Computed values

| Formula | System | Method | Remark | Result |
|---|---|---|---|---|
| a-AlF3 | ligand transfer F* + SiHCl(CH3)2 → Cl* + SiHF(CH3)2, which hands Cl to a top Al atom (originally bonded to 5 F), A = 1.39 nm² per surface cell | r2SCAN+rVV10 | one site of one small amorphous model | equilibrium length of the newly formed Cl-Al bond in the optimized product structure 2.08 angstrom |
| bare a-Al2O3 | ligand transfer O* + CCl4 → O-CCl3* + Cl*, which hands Cl to a top Al atom (originally bonded to 3 O), A = 1.11 nm² per surface cell | r2SCAN+rVV10 | one patch of a glass that a learned potential made | equilibrium length of the newly formed Cl-Al bond in the optimized product structure 2.12 angstrom; equilibrium length of the newly formed C-O bond in the optimized product structure 1.34 angstrom |